According to WC, a (001) film of HfTaSi (about 7 Å thick (on the ordered crystal's own axes), with Zr for the outermost Hf) has an electronic density of states near the Fermi level (within about 0.2 eV) of 0.702 states/eV per atom.

At the PBEsol level, Nb2Mo8CuPtAl4 (space group Cm) shows an electronic density of states near the Fermi level (within about 0.4 eV) of 0.592 states/eV per atom, a maximum phonon frequency at Γ (simulation cell) of 373.4 1/cm and an E_mix (ref. NbMo4CuAl2 and NbMo4PtAl2, both Pm) of -9.761 meV per atom.

At the revTPSS level, a (1 0 0)-oriented surface of Ca2CrN3 (space group P-1, #2) (14.1 Å thick layer) shows an ionization potential (IP) of 2.40 eV.

At the MEAM (force field) level, the (001) surface of TiV3 (space group Cmcm) (4.2 Å film) shows a specific surface energy of 2.61 J/m².

According to r²SCAN, the Au_{Sn}^0 defect in Pd9AuSn2 (space group P4/mmm, #123) (relative to the pure elements, supercell of 24 atoms) has an E_f of 1.52 eV.

At the PBEsol level, Cs2KRbHg2Te2 (space group P4_222, #93) shows an effective mass of electrons of 0.49 m₀.

According to r²SCAN, the Mg_{Ca} defect in SrCa2As2 (space group P-3m1, #164) (site fraction 1/12) has a substitution energy E_sub of 0.82 eV.

According to r²SCAN, the Bi_{Sn} defect (4-fold site) in La2Rh4GaSn3 (space group C222, #21) (site fraction 1/9) has a unit-cell parameter a of 6.331 Å, a length of lattice vector b of 6.331 Å, a cell parameter along the c axis of 10.63 Å, an average bond length at the dopant site (4 nearest neighbors) of 2.656 Å and a change in average atomic volume of 0.633 %.

At the r²SCAN level, a film with its surfaces parallel to the (100) planes of PdCu3 (thickness ≈ 7 Å, Cd substituted for the outermost Cu) shows a vacuum work function of 3.91 eV.

At the PET-OMat-S (machine-learned potential) level, the In_{Al} defect (3-fold site) in Ba3Al5 (space group P6_3/mmc, #194) (site fraction 1/20) shows a substitution energy E_sub of -0.36 eV.

According to SevenNet-0 (machine-learned potential), the V_{La}^0 defect in MgLaSn (space group P4/nmm, #129) (relative to the pure elements, supercell of 24 atoms) has an E_f of 1.78 eV.

At the r2SCAN+rVV10 level, the Rh_{Co}^0 defect in Y2RhCoC (space group P4/mmm, #123) (relative to the pure elements, supercell of 30 atoms) shows an E_f of -0.34 eV.

According to HSE06, a film with its surfaces parallel to the (010) planes of Ba5ZnIn2 (≈7-Å-thick layer, indices in the ordered crystal's lattice basis) has a vacuum work function of 2.16 eV.

According to LDA, the Nb_{Ta} defect in TaPtSe3Te (space group Cm, #8) (dopant: Nb, 25%) has an electronic density of states near the Fermi level (within about 0.4 eV) of 0.479 states/eV per atom.

According to PBE0, the Sn_{Bi} defect in KBiO2 (space group C2/c, #15) (site fraction 1/8) has a computed widest band gap in the vicinity of the Fermi level of 2.294 eV, a computed energy gap between occupied and unoccupied states of 2.294 eV, a net μ_spin per cell of 1 Bohr magnetons and a maximum atom-resolved spin moment of 0.126 Bohr magnetons.

According to WC, a neutral Zn vacancy in a sheet of MgZnBi (24-atom cell) (remark: doubtful) has a vacuum work function of 4.08 eV.